Simulation summary

Q: What does RPBE at r2SCAN's lattice give for interstitial C next to interstitial C in C in Fd-3m (charge 0, C1 symmetry, local vibrational mode: the 3rd highest of 5 found about its light atoms, mostly of atoms other than the defect's C and C) (remark: the defect has a further local mode, which wasn't calculated)?
A: The harmonic wavenumber is 1718 1/cm.

Q: What does DFT-r2SCAN give for an In atom (bonded to 6 O; to 5 O without the defect; 2.41 Å from the defect) at an O vacancy (charge +2; the missing O was bonded to 1 In and 2 Ga; nearest metals Ga at 1.7 Å, In at 2.4 Å, Ga at 2.9 Å, Ga at 3.0 Å and In at 3.4 Å) in amorphous In-Ga-Zn oxide (In:Ga:Zn = 3:2:1) (remark: not checked against measurements; a learned potential made the glass; includes a lasting rearrangement of the glass; without the cell's charged background, about 0.2 eV higher per unit of positive charge; with the core hole its sign may differ)?
A: The In 1s XPS binding energy shift (initial-state approximation) referenced to the mean of all In sites in the defect-free film is 0.35 eV and the ΔEB(In 1s, initial state) with respect to the same site in the defect-free cell is 0.17 eV.

Q: What does harmonic transition-state theory on RPBE//rev-vdW-DF2 give for the breakup of adsorbed BOC(CF3)(CHC(CF3)(O)) into surface-bound hfac and one B adatom on the iridium (100) surface (hfac: hexafluoroacetylacetonate)?
A: The log10(k1/s⁻¹), forward step, T = 200 °C is 1.6, the log10(k1/s⁻¹), forward step, T = 300 °C is 3.5, the log10(k1/s⁻¹), forward step, T = 400 °C is 4.9 and the log10 kb (s⁻¹ per site, unit coverages) at 300 °C is 3.0.

Q: What does DFT-HSE06 give for Si substituting for Al near the a-Al2O3/a-SiO2 interface (4.9 Å into the amorphous Al2O3 from interface 2, at a site bonded to 5 O) (remark: one site in one model)?
A: The total spin moment in charge state 0 is 1 Bohr magnetons, the minimum bond length at the Si atom (Si–O bond), charge state 0 is 1.621 Å, the IAO-based partial atomic charge on Si at total charge 0 is 1.37 e and the largest atomic Hirshfeld spin population, on Si, charge state 0 is 0.53 Bohr magnetons.

Q: What does RPBE//r2SCAN+rVV10 give for the reaction CH3(g) + H* → CH4(g) (abstraction by a radical) at a surface Si atom on H-terminated Si(001)-(2×1) (2.36 nm² cell) (remark: r2SCAN+rVV10 missed its lab check on barriers)?
A: The E_act (adsorbed reactants → TS) is 0.00 eV, the saddle-point energy relative to the reactant asymptote is 0.07 eV, the backward activation energy from the adsorbed product complex is 1.25 eV and the overall barrier height including desorption, max(Ej − Ei) over all states i and later states j is 0.07 eV.

Q: What does TASK on r2SCAN geometries give for Re-doped InGaZnO4 (R3m, 11.1% of Ga sites substituted, 1.4×10²¹ cm⁻³) (crystal with Ga and Zn in separate layers, periodic array of neutral dopants, at the undoped r2SCAN lattice, site symmetry m, no spin-orbit coupling) (remark: not checked against measurements; another form is close in energy, and other methods may prefer it)?
A: The doping-induced valence band edge shift (aligned at the host cores) is -0.031 eV, the unfolded spectral weight of the valence band maximum is 90 %, the percentage contribution of rhenium to the valence band maximum (VBM) is 1.1 %, the exchange splitting of the valence band maximum (minority minus majority spin) is 0.041 eV, the CBM shift upon doping, with host-core alignment is 0.130 eV and the unfolded spectral weight of the conduction band minimum is 87 %.

Q: What does DFT-HSE06 give for a pair made of La substituting for Zr and Ti substituting for Zr (La_Zr–Ti_Zr) in monoclinic zirconium oxide in P21/c (charge 0, spin 1/2, about C1 symmetry, nucleus: O with 1 O at 2.16 Å and 3 Zr at 2.16 to 2.20 Å, with the most spin) (remark: a lower, rearranged state exists)?
A: The atomic p spin population ρp (PAW sphere) is 0.539 electrons.

Task: estimate the RPBE on r2SCAN geometries result for Hf on Ta's site in Ta2AlC in P63/mmc (remark: not checked against measurements).
Answer: heat of solution of hafnium (references: bulk Hf and bulk Ta) -0.41 eV

Q: What does r2SCAN+rVV10 give for the reaction Si-O + NH3 → Si-NH2 + H-O of one molecule with one Si-O bond in densified form of amorphous SiO2 (at one 1.61 Å bond picked as typical, with the attacked Si bonded to 4 O, and the leaving O to 2 Si at an angle of 148° to the bond, with the molecule beside it, before it reacts) (remark: the glass is a bond-switching model)?
A: The distance between the attacked Si and the leaving O is 1.60 Å, the Si···N separation of the attacked centre and the guest molecule's N is 3.13 Å, the distance between the N of the molecule and the transferred H is 1.02 Å and the distance d(O–H) between the leaving and transferred atoms is 3.13 Å.

Q: What does PBEsol on HSE06 geometries give for a pair made of F substituting for O and a Si monovacancy (F_O–V_Si) in zirconium orthosilicate in I41/amd (charge 0, spin 1/2, about Cs symmetry, nucleus: Si with 4 O at 1.62 to 1.64 Å, 4.33 Å from the atom with the most spin, mean of 2 alike) (remark: the isotropic part lacks core polarization)?
A: The isotropic hyperfine constant a(²⁹Si) is 0.70 MHz and the anisotropic HF interaction constant b for ²⁹Si (defined by A∥ = a + 2b) is -0.13 MHz.

Task: estimate the HSE06 on r2SCAN geometries result for an In atom (neighbours O at 2.05, 2.08, 2.18 and 2.24 Å; H at 2.23 Å; nearest metal In at 3.13 Å; 1.89 Å from the defect) at an O vacancy with one H 3.6 Å away (charge 0; as H on metal; the missing O was bonded to 1 In, 1 Ga and 1 Zn; the metals nearest to the vacant site are In at 1.9 Å, In at 2.0 Å, In at 2.1 Å, In at 3.3 Å and In at 3.8 Å) in amorphous In-Ga-Zn oxide (In:Ga:Zn = 2:1:2) (remark: a learned potential made the glass; this form is never the stable one in HSE06).
Answer: spin-up minus spin-down s-electron count in the atomic PAW sphere 0.029 electrons, p-electron spin moment of the atom within its PAW sphere 0.041 electrons and d-orbital spin population in the atom's PAW sphere 0.019 electrons

Q: What does LDA + Kubo-Greenwood on PBEsol geometries give for randomly placed Ge atoms on Al sites in Al3Sc in Pm-3m (2.9 per 100 lattice sites, or 4% of the Al sites, atoms at rest, averaged over directions) (remark: over 15% unsure, as the sampled cells differ; the extrapolation to zero broadening is over 20% unsure)?
A: The residual electrical resistivity is 5.7 μΩ-cm and the concentration-normalised residual resistivity of the defects is 2.0 μΩ cm per % of sites.

Task: estimate the PBE0-D3(BJ)/SMD//B3LYP-D4 result for aqueous-phase Si–Ge bond scission by HF + H3O⁺ in the SiGe model cluster SiH(GeH3)2-GeH3 (3 further explicit waters, etchant at 1 mol/L, its parts already together, direct path with no adduct) (remark: this method missed its lab check; a lower path may exist; ωB97M-V's barriers for Ge and SiGe are far above those from measured etch rates).
Answer: largest free energy barrier at 25 °C measured from the reactants or any preceding minimum 143.7 kJ/mol and log₁₀(k_TST/s⁻¹) per bond (25 °C, [preassociated etchant] = 1 M) -12.4

Task: estimate the HISS result for C on O's site next to interstitial H in HfZrO4 in Pc (on the O site with 2 Hf + 1 Zr neighbours at a mean 2.11 Å, net spin 1 μB at charge +2 and 0 μB at charge +1, in a metastable form at charge +1) (remark: it has rearranged away from the named sites; one charge is never the lowest (negative U); the host also self-traps holes; such barriers missed their lab check, and real ones can be far lower).
Answer: height of the crossing point above the initial-state minimum in the configuration coordinate diagram, hole capture at q = +1 0.74 eV and activation barrier for capture of a hole at charge +1, Marcus model 0.68 eV

Task: estimate the CCSD(T)//ωB97X-D3(BJ) result for the gas-phase dissociation Ta(SiH3)Cl4 → Ta(SiH3)Cl3 + Cl (remark: not checked against measurements).
Answer: BDE at 0 K 3.85 eV

Q: What does DFT-PBEsol give for an individual Ti adatom at the Rh(111) B-step with triangular microfacets?
A: The energy change for attachment to the step from the lower terrace, relative to the terrace site is -0.604 eV.